DFT results

Calculations on interstitial B (B<sub>i</sub>) diffusion in titanium aluminum nitride Ti<sub>2</sub>AlN [P6<sub>3</sub>/mmc] (along the fastest axis, parallel to the (001) plane, B<sub>2</sub>H<sub>6</sub> and H<sub>2</sub> partial pressures of 1 bar each, dilute-solution approximation, compound formation neglected) with r2SCAN + harmonic transition-state theory (remark: not checked against measurements) yield a log10 permeability in atoms/(m·s) at 100 °C of 2.0.
With PBEsol + harmonic transition-state theory on rescaled r2SCAN geometries and vibrations, we obtain for interstitial B (B<sub>i</sub>) diffusion in tantalum aluminum carbide Ta<sub>2</sub>AlC [P6<sub>3</sub>/mmc] (resting configuration: B substituting for C, displaced C atom pushed off its site, maximum-diffusivity direction within the (001) plane, P_B<sub>2</sub>H<sub>6</sub> = P_H<sub>2</sub> = 1 bar, dilute solution assumed, no compound formed) (remark: not checked against measurements; the lowest interstitial has a host atom off its site, which may take a high barrier to reach; in the undisturbed crystal it would dissolve less, bind to vacancies more strongly and perhaps move faster; reaching this path from the most stable site may cost more) a log10 permeability in atoms/(m·s) at 100 °C of -1.4 and a log10 permeability in atoms/(m·s) at 400 °C of 11.3.
With r2SCAN+rVV10 + harmonic transition-state theory on rescaled r2SCAN geometries and vibrations, we obtain for I interstitial migration in palladium [Fm$\bar{3}$m] (p(I2) = 1 bar, dilute-solution approximation, compound formation neglected) (remark: not checked against measurements; run without spin, though r2SCAN would give the crystal moments; the small cell strains the interstitial, raising its energy; the small cell strains the saddle, raising its energy; one saddle of the network is mostly a move of host atoms, with an assumed prefactor) a log10 permeability in atoms/(m·s) at 100 °C of -45.2, a log10 permeability in atoms/(m·s) at 400 °C of -16.8 and a log10 permeability in atoms/(m·s) at 800 °C of -3.6.
Calculations on interstitial Cl (Cl<sub>i</sub>) diffusion in molybdenum disilicide (MoSi<sub>2</sub>) [I4/mmm] (Cl replacing and ejecting Si, fastest direction in the (001) plane, under 1 bar HCl + 1 bar H<sub>2</sub>, assuming dilute solution and no compound) with r2SCAN+rVV10 + harmonic transition-state theory on rescaled r2SCAN geometries and vibrations (remark: not checked against measurements; one saddle of the network is mostly a move of host atoms, with an assumed prefactor) yield a log10 permeability in atoms/(m·s) at 100 °C of -122.8, a log10 permeability in atoms/(m·s) at 400 °C of -60.3 and a log10 permeability in atoms/(m·s) at 800 °C of -31.2.
With r2SCAN + harmonic transition-state theory, we obtain for interstitial P (P<sub>i</sub>) diffusion in ditantalum nitride (Ta<sub>2</sub>N) [P-31m] (P on the N site with that N atom displaced, fastest direction, in the (001) plane, 1 bar P2, dilute limit, no compound formation) (remark: not checked against measurements; the lowest interstitial has a host atom off its site, which may take a high barrier to reach; in the undisturbed crystal it would dissolve less, bind to vacancies more strongly and perhaps move faster; one saddle of the network is mostly a move of host atoms, with an assumed prefactor; reaching this path from the most stable site may cost more) a log10 permeability in atoms/(m·s) at 100 °C of -37.2, a log10 permeability in atoms/(m·s) at 400 °C of -13.0 and a log10 permeability in atoms/(m·s) at 800 °C of -1.7.
Calculations on interstitial F (F<sub>i</sub>) diffusion in vanadium nitride (VN) [P-6m2] (kick-out of N by F, fastest direction, nearly isotropic, 1 bar F<sub>2</sub>, dilute limit, no compound formation) with r2SCAN + harmonic transition-state theory (remark: not checked against measurements; a lower path may have been missed) yield a log10 permeability in atoms/(m·s) at 100 °C of -63.0, a log10 permeability in atoms/(m·s) at 400 °C of -26.8 and a log10 permeability in atoms/(m·s) at 800 °C of -10.0.
Calculations on interstitial O (O<sub>i</sub>) diffusion in tantalum nitride (TaN) [P-62m] (O replacing and ejecting N, fastest direction in the (001) plane, under 1 bar H<sub>2</sub>O + 1 bar H<sub>2</sub>, assuming dilute solution and no compound) with RPBE + harmonic transition-state theory on rescaled r2SCAN geometries and vibrations (remark: not checked against measurements; a lower path may have been missed) yield a log10 permeability in atoms/(m·s) at 100 °C of -46.3, a log10 permeability in atoms/(m·s) at 400 °C of -16.3 and a log10 permeability in atoms/(m·s) at 800 °C of -2.2.
Calculations on interstitial B (B<sub>i</sub>) diffusion in dimolybdenum carbide (Mo<sub>2</sub>C) [Pbcn] (∥ [001] (fastest axis), P_B<sub>2</sub>H<sub>6</sub> = P_H<sub>2</sub> = 1 bar, dilute behavior assumed, formation of compound phases excluded) with PBEsol + harmonic transition-state theory on rescaled r2SCAN geometries and vibrations (remark: not checked against measurements; one saddle of the network is mostly a move of host atoms, with an assumed prefactor) yield a log10 permeability in atoms/(m·s) at 100 °C of -10.1.
Calculations on interstitial I (I<sub>i</sub>) diffusion in Ni<sub>2</sub>Al<sub>3</sub> intermetallic [P-3m1] (in its stable configuration I displaces Al and occupies its site, along [001], where diffusion is fastest, I2 pressure of 1 bar, dilute limit assumed, compound formation neglected) with RPBE + harmonic transition-state theory on rescaled r2SCAN geometries and vibrations (remark: not checked against measurements; the lowest interstitial has a host atom off its site, which may take a high barrier to reach; in the undisturbed crystal it would dissolve less, bind to vacancies much more strongly and perhaps move faster; one saddle of the network is mostly a move of host atoms, with an assumed prefactor; reaching this path from the most stable site may cost more) yield a log10 permeability in atoms/(m·s) at 100 °C of -57.6, a log10 permeability in atoms/(m·s) at 400 °C of -24.1 and a log10 permeability in atoms/(m·s) at 800 °C of -8.6.
Calculations on interstitial Br (Br<sub>i</sub>) diffusion in titanium disilicide (TiSi<sub>2</sub>) [Cmcm] (in its stable configuration Br displaces Si and occupies its site, along [001], where diffusion is fastest, Br<sub>2</sub> pressure of 1 bar, dilute limit assumed, compound formation neglected) with PBEsol + harmonic transition-state theory on rescaled r2SCAN geometries and vibrations (remark: not checked against measurements; the lowest interstitial has a host atom off its site, which may take a high barrier to reach; the small cell strains the saddle, raising its energy; one hop wasn't confirmed by a DFT saddle, so a barrier may be higher; a lower path may have been missed; reaching this path from the most stable site may cost more) yield a log10 permeability in atoms/(m·s) at 100 °C of -99.2, a log10 permeability in atoms/(m·s) at 400 °C of -47.1 and a log10 permeability in atoms/(m·s) at 800 °C of -22.9.
Calculations on interstitial I (I<sub>i</sub>) diffusion in titanium carbide (TiC) [Fm-3m] (I replacing C at rest, the C atom kicked out, gas reference I2 at 1 bar, dilute, no compounds formed) with PBEsol + harmonic transition-state theory on rescaled r2SCAN geometries and vibrations (remark: not checked against measurements; the small cell strains the interstitial, raising its energy; the small cell strains the saddle, raising its energy; a lower path may have been missed) yield a log10 permeability in atoms/(m·s) at 100 °C of -172.7, a log10 permeability in atoms/(m·s) at 400 °C of -87.8 and a log10 permeability in atoms/(m·s) at 800 °C of -48.2.
Calculations on interstitial F (F<sub>i</sub>) diffusion in niobium (Nb) [Im-3m] (P_F<sub>2</sub> = 1 bar, hypothetical dilute solution with compound formation suppressed) with RPBE + harmonic transition-state theory on rescaled r2SCAN geometries and vibrations (remark: not checked against measurements; beyond the dilute limit, so only a formal value) yield a log10 permeability in atoms/(m·s) at 100 °C of 30.2, a log10 permeability in atoms/(m·s) at 400 °C of 24.7 and a log10 permeability in atoms/(m·s) at 800 °C of 22.3.